Crystal, Space group, Case, Functional, Result
ScZr2B4C, R-3m, -, DFT (r2SCAN), bulk modulus 217 GPa
tetragonal Ag2SSe, P-4m2, -, r2SCAN+rVV10, plasma frequency along a 4.67 eV; plasma frequency along b 4.67 eV; plasma frequency along c 3.78 eV; highest plasma frequency of any direction 4.67 eV
orthorhombic Au8K6Mg, Immm, -, "r2SCAN+rVV10, for the best-conducting or the mean polarisation", energy of the lowest plasmon for the best-conducting or the mean polarisation 6.97 eV
orthorhombic AgCuLi3NaSb2(100) surface, Pmm2, -, r2SCAN+rVV10, surface energy 0.60 J/m²
orthorhombic O8V2Zn3, Cmce, temperature: 300, Boltzmann equation in r2SCAN, "mean lattice thermal conductivity in r2SCAN at 300 K 3.4 W/(m K); lattice thermal conductivity in its worst direction at 300 K by the Boltzmann equation in r2SCAN 3.06 W/(m K); ratio of the best direction's lattice thermal conductivity to the worst's at 300 K by the Boltzmann equation in r2SCAN 1.31; mean width of the phonons, as a share of their frequency, in r2SCAN at 300 K 3.9 %; share of the lattice thermal conductivity that is tunnelling between modes at 300 K by the Boltzmann equation in r2SCAN 16.22 %"
MgHf3C2N2, R-3m, -, DFT (r2SCAN), shear modulus 162 GPa; Young's modulus 388 GPa
monoclinic BaO6PbPoZr(101) surface, C2/c, -, DFT (r2SCAN), ionization potential 5.00 eV
trigonal In3La6NaTe14, P3, temperature: 300, "Boltzmann equation in PET-MAD, on a structure that the potential relaxed and DFT didn't", "mean lattice thermal conductivity at 300 K by the Boltzmann equation in a learned potential 0.52 W/(m K); lattice thermal conductivity in its best direction at 300 K by the Boltzmann equation in a learned potential 0.57 W/(m K); lattice thermal conductivity in its worst direction at 300 K by the Boltzmann equation in a learned potential 0.50 W/(m K); ratio of the best direction's lattice thermal conductivity to the worst's at 300 K by the Boltzmann equation in a learned potential 1.15; mean lattice thermal conductivity with one isotope of each element at 300 K by the Boltzmann equation in a learned potential 0.53 W/(m K); mean width of the phonons, as a share of their frequency, at 300 K by the Boltzmann equation in a learned potential 2.57 %"
rutile O2Re, -, -, DFT (r2SCAN), net moment 0.00 μB per atom
orthorhombic perovskite NbO3Rb, -, -, DFT (r2SCAN), density 5.45 g/cm³; energy above competing phases 28 meV/atom; cohesive energy 5.84 eV/atom
BiNOF6, P-1, no spin, r2SCAN+rVV10, calculated least direct gap 3.31 eV
tetragonal As2BaIr2(105) surface, I4/mmm, -, DFT (r2SCAN), work function 3.03 eV